DD-r2SCANH run on Al2WO6 (P-31m, no. 162) finished: theoretical smallest direct gap = 4.940 eV